DFT results

* TiSi₂ (Fddd, no. 70), dissolved Li, chemical potentials bounded by the elemental phases or spontaneous vacancy formation, competing compounds not considered: optB86b-vdW on r2SCAN geometries (remark: the same calculation in r2SCAN missed its lab check) equilibrium activation energy Q for diffusion via Si vacancies in the Ti-rich limit, measured from its lowest-energy site 2.28 eV, Si-rich equilibrium activation enthalpy of diffusion via V_Si, with its most stable site as the zero of energy 3.62 eV
* NiSi (Pnma, no. 62), dissolved Pd, chemical potentials bounded by the elemental phases or spontaneous vacancy formation, competing compounds not considered: RPBE on r2SCAN geometries (remark: the same calculation in r2SCAN missed its lab check; may not be converged with the cell's size; this route is in doubt) equilibrium activation energy Q for diffusion via Si vacancies in the Ni-rich limit, measured from its lowest-energy site 1.79 eV, Si-rich equilibrium activation enthalpy of diffusion via V_Si, with its most stable site as the zero of energy 4.48 eV